Simulation summary

Calculations on the band of the O-H stretch of hydrogen-bonded OH bonded to Si (one mode per cell) at the reacting site after the step O-H* + O-SiH3* → (O)2SiH2* + H2 (earlier: SiH3(NiPr2) binds at O-H and loses NiPr2 as HNiPr2) on a-SiO2 (4.1 OH/nm²) (1.5 nm² cell) with PBEsol (remark: not checked against measurements; one small patch, and a learned potential made the glass; the product may have lower forms; rough, from few k-points) yield an infrared intensity (per cell, summed over both in-plane directions) of 1100 km/mol.
With PBEsol, we obtain for the band of the rock of CH3 bonded to C (mixed with the C-C stretch of CH3 bonded to C; rock of CH3 bonded to N; the 4th highest in wavenumber of 4 such; 2 modes per cell) at the reacting site after the step Hf(NEtMe)4 → Hf(NEtMe)3* + NEtMe* on adsorbate-free Si(100) with tilted dimers in a p(2×2) arrangement (1.2 nm² cell) (remark: not checked against measurements; the product may have lower forms) an infrared intensity (per cell, field normal to the surface) of 14 km/mol.